First-principles data

[PET-OMat-S (machine-learned potential)] La4Ag3Sn [I4/mmm], (100) surface, 8.1 Å film: surface formation energy = 0.65 J m⁻²
[GGA-PBEsol] NbRuNiAl [F-43m, #216], (110) slab, film 6.4 angstroms in thickness: DOS within ~0.2 eV of E_F = 0.704 states/eV per atom
[HSE06] Zr4C2TeSe [P-6m2, #187] (remark: doubtful: it includes the strain energy of another functional's geometry): ΔE_f = -1.25 eV atom⁻¹
[HSE06+D3(BJ)] InGaSTe [P-6m2, #187], P atom occupying a Te lattice site, substituted fraction x = 1/8 (remark: doubtful): total magnetization of the cell = 0.000 μB, highest spin moment of any atom = 0.102 μB